First-principles data

| Formula | Symmetry | Case | Method | Result |
|---|---|---|---|---|
| KTcF6 | P42/mcm | - | r2SCAN+rVV10 | calculated density 3.32 g cm⁻³; energy above the lowest-energy combination of other phases 16 meV per atom; cohesive energy 4.22 eV per atom |
| hexagonal HfCuSn | #186 | - | r²SCAN | magnetic moment 0.00 Bohr magnetons per atom |
| tetragonal ZnMnCl4 | #82 | - | r2SCAN+U+rVV10 | E_form -1.44 eV per atom |
| rhombohedral Ti7N3 | #160 | - | r²SCAN | atomic volume 12.9 Å3/atom |
| hexagonal LaPtP | #187 | - | GGA-PBEsol | calculated density 9.82 g cm⁻³; total density of states (TDOS) at E_F 0.44 per eV per atom |
| monoclinic In5S5Cl | #11 | - | r2SCAN+rVV10 | magnetic moment 0.00 Bohr magnetons per atom |
| orthorhombic Co5Ni2P | #63 | - | r²SCAN | largest site-resolved magnetic moment 2.02 Bohr magnetons; J_s 1.24 T; Fermi-level spin polarization magnitude 50 %; energy by which FM order is favored over the best competing order 98 meV per magnetic atom |
| tetragonal Ba2PdZn3As4 | #115 | non-spin-polarized | r2SCAN+rVV10 | E_form -0.79 eV per atom |